Computed values

| Formula | Space group | System | Functional | E_surf [J m-2] |
|---|---|---|---|---|
| L10 CoPt | P4/mmm | (110) surface, 9.4 Å film | PBEsol | 2.6 |
| Ti3CN2 | C2/m | (100) surface, 13.5 Å film | PBEsol | 3.5 |